near-interface In_As in the HfO2/In-terminated InAs(001) system, 1.1 Å into the InAs from interface 2, the lower cation-terminated (001) face of InAs against HfO2, at a site bonded to 4 In; HSE06 hybrid DFT (remark: one site in one model; one charge is only metastable; includes a wider rearrangement of the stack; not converged with the cell's size; its depth differs with its charge; this method missed its lab check); +2/+1 trap level above the InAs valence band edge: 0.54 eV; trap level (+2/+1) below EC of InAs: -0.30 eV; thermodynamic transition level ε(+2/+1) relative to the valence band maximum of amorphous HfO2: 2.69 eV; E_CBM(a-HfO2) − ε(+2/+1): 2.86 eV
near-interface oxygen vacancy in the Al2O3/In-terminated InAs(001) stack, 1.1 Å into the amorphous Al2O3 from interface 2, the lower cation-terminated (001) face of InAs against Al2O3, at a site bonded to 2 Al + 1 In; HSE06 hybrid DFT (remark: one site in one model; one charge is only metastable; not converged with the cell's size; a lower structure may be missing; this method missed its lab check); +2/+1 trap level above the InAs valence band edge: 1.18 eV; trap level (+2/+1) below EC of InAs: -0.94 eV; thermodynamic transition level ε(+2/+1) relative to the valence band maximum of amorphous Al2O3: 3.06 eV; E_CBM(a-Al2O3) − ε(+2/+1): 2.38 eV; +2/0 trap level above the InAs valence band edge: 0.82 eV; trap level (+2/0) below EC of InAs: -0.57 eV